Computed values

With LAK, we obtain for Hf2Ti2NbN5 (Cm) an electronic density of states near the Fermi level (within about 0.2 eV) of 0.290 states/eV per atom. With r2SCAN+rVV10, we obtain for N4NbTaZr2 (Pmm2) (+1% biaxial strain in the (001) plane) an electronic density of states near the Fermi level (within about 0.2 eV) of 0.313 states/eV per atom.